Computed values

When a C atom (in CH3; bonded to 3 H, and to 3 Cu of the surface; one of 2 alike) of reacted InMe3 (split into CH3In (on Cu) and 2 × CH3 (on Cu)) on bare Cu(111) (coverage 1.14 per nm²) is calculated with PBEsol ΔSCF on r²SCAN+rVV10 geometries (remark: not checked against measurements; other products may be lower), the core-level C 1s binding-energy shift (relative to C bonded to 3 H and In in gaseous InMe3, after adding the adsorbate-free surface's work function) is -0.70 eV.
When a C atom (bonded to 2 H, C and S) of intact adsorbed EtSH on hydroxylated monoclinic HfO2(-111), with 2.3 terminal OH and 2.3 bridging OH per nm² (coverage 0.76 per nm²) is calculated with HSE06 ΔSCF on r²SCAN+rVV10 geometries (remark: not checked against measurements), the core-level C 1s binding-energy shift (relative to C bonded to 2 H, C and S in gaseous EtSH) is -1.05 eV.
When a C atom (bonded to 3 H and C) of intact adsorbed MeCHO on dried amorphous SiO2, with strained, exposed Si and 1.4 free OH per nm² (coverage 0.69 per nm²) is calculated with HSE06 ΔSCF on r²SCAN+rVV10 geometries (remark: not checked against measurements; one small patch, and a learned potential made the glass; the surface is metastable, as it has a lower form; at best metastable, as a reacted form is lower; less sure, as electrons probably drifted into a level that the hole pulls down), the core-level C 1s binding-energy shift (relative to C bonded to 3 H and C in gaseous MeCHO) is 0.60 eV.
When a C atom (bonded to 3 H and N; C-N 1.35 Å; one of 2 alike) of intact adsorbed ZrCp(NMe2)3 on Ir(111) with one fcc-bound O atom per four top-layer Ir atoms (2×2 periodicity) (0.98 nm⁻² coverage) is calculated with RPBE ΔSCF on r²SCAN+rVV10 geometries (remark: not checked against measurements), the core-level C 1s binding-energy shift (relative to C bonded to 3 H and N in gaseous ZrCp(NMe2)3, after adding the adsorbate-free surface's work function) is -0.72 eV.
When a C atom (in C2H6B; bonded to 3 H and B; one of 2 alike) of reacted BMe3 (split into C2H6B (on Si) and CH3 (on Si)) on bare Si(100) p(2×2) surface with tilted dimers (0.85 nm⁻² coverage) is calculated with HSE06 ΔSCF on r²SCAN+rVV10 geometries (remark: not checked against measurements; other products may be lower), the core-level C 1s binding-energy shift (relative to C bonded to 3 H and B in gaseous BMe3) is -0.65 eV.
When a C atom (in C4H10AlO; bonded to 3 H and Al) of reacted AlMe2(OiPr) (split into C4H10AlO (on Ru) and CH3 (on Ru)) on pristine Ru(0001) (0.99 nm⁻² coverage) is calculated with r²SCAN ΔSCF on r²SCAN+rVV10 geometries (remark: not checked against measurements; other products may be lower), the core-level C 1s binding-energy shift (relative to C bonded to 3 H and Al in gaseous AlMe2(OiPr), after adding the adsorbate-free surface's work function) is -1.25 eV, the initial-state part of the C 1s shift (relative to C bonded to 3 H and Al in gaseous AlMe2(OiPr), after adding the adsorbate-free surface's work function) is 0.73 eV and the final-state (screening) part of the C 1s shift (relative to C bonded to 3 H and Al in gaseous AlMe2(OiPr), after adding the adsorbate-free surface's work function) is -1.98 eV.
When a C atom (bonded to 3 H and C; one of 3 alike) of intact adsorbed tBuNH2 on amorphous Al2O3 with 7.2 OH per nm² (coverage 0.90 per nm²) is calculated with HSE06 ΔSCF on r²SCAN+rVV10 geometries (remark: not checked against measurements; one small patch, and a learned potential made the glass; the surface is metastable, as it has a lower form), the core-level C 1s binding-energy shift (relative to C bonded to 3 H and C in gaseous tBuNH2) is 0.28 eV.
We ran r²SCAN ΔSCF on r²SCAN+rVV10 geometries on a C atom (bonded to 3 H and C; C-C 1.50 Å) of intact adsorbed acetone on bare W(110) (coverage 0.88 per nm²) (remark: not checked against measurements) and found that its core-level C 1s binding-energy shift (relative to C bonded to 3 H and C in gaseous acetone, after adding the adsorbate-free surface's work function) is -1.61 eV, its initial-state part of the C 1s shift (relative to C bonded to 3 H and C in gaseous acetone, after adding the adsorbate-free surface's work function) is 1.24 eV and its final-state (screening) part of the C 1s shift (relative to C bonded to 3 H and C in gaseous acetone, after adding the adsorbate-free surface's work function) is -2.85 eV.
When a C atom (bonded to F and 2 C, and to Ru of the surface; one of 2 alike) of intact adsorbed hexafluorobutadiene on bare RuAl(110) (coverage 1.00 per nm²) is calculated with r²SCAN ΔSCF on r²SCAN+rVV10 geometries (remark: not checked against measurements; at best metastable, as a reacted form is lower), the core-level C 1s binding-energy shift (relative to C bonded to 2 C and F in gaseous C4F6, after adding the adsorbate-free surface's work function) is -3.42 eV, the initial-state part of the C 1s shift (relative to C bonded to 2 C and F in gaseous C4F6, after adding the adsorbate-free surface's work function) is -0.09 eV and the final-state (screening) part of the C 1s shift (relative to C bonded to 2 C and F in gaseous C4F6, after adding the adsorbate-free surface's work function) is -3.33 eV.
When a C atom (in C2H6Si; bonded to 3 H and Si; C-Si 1.86 Å) of the adsorbed product of the step O-H* + O-SiMe2(NMe2)* → (O)2SiMe2* + HNMe2 (earlier: SiMe2(NMe2)2 binds at O-H and loses NMe2 as HNMe2) on am-InGaZnO4 with a surface OH concentration of 6.9 per nm² (0.86 nm⁻² coverage) is calculated with HSE06 ΔSCF on r²SCAN+rVV10 geometries (remark: not checked against measurements; one small patch, and a learned potential made the glass; the surface is metastable, as it has a lower form; the product may have lower forms), the core-level C 1s binding-energy shift (relative to C bonded to 3 H and Si in gaseous SiMe2(NMe2)2) is -0.76 eV.
When a C atom (bonded to 3 H and N; one of 2 alike) of intact adsorbed SiMe3(NMe2) on clean TiN(100) surface (0.86 nm⁻² coverage) is calculated with RPBE ΔSCF on r²SCAN+rVV10 geometries (remark: not checked against measurements; the hole is probably overscreened in this small cell), the core-level C 1s binding-energy shift (relative to C bonded to 3 H and N in gaseous SiMe3(NMe2), after adding the adsorbate-free surface's work function) is -1.52 eV.
When the F-B pair (F_i–B_Si) in 4H-SiC (4H polytype, charge 0, on the Si site with 4 C at 1.89 to 1.90 Å, atom: C with 1 F at 1.49 Å and 3 Si at 1.86 to 1.89 Å, 1.5 Å from the defect) is calculated with PBEsol ΔSCF on r²SCAN geometries (remark: such values missed their lab check), the core-level C 1s binding-energy shift (relative to the same site in the perfect crystal) is 1.92 eV and the core-level C 1s binding-energy shift (relative to the mean over C's sites in the perfect crystal) is 1.89 eV.